Computed values

compound, symmetry, case, functional, "Ea(H2O(g) dissociative adsorption, MLIP//MLIP) [eV]", MLIP activation barrier Ea for dissociation of adsorbed H2O at MLIP-optimized geometries [eV]
cubic Ir-Zn-Sn compound IrZnSn, F-43m, (1 1 1) face, "PET-MAD (on structures that it relaxed, not DFT)", 0.31, 0.65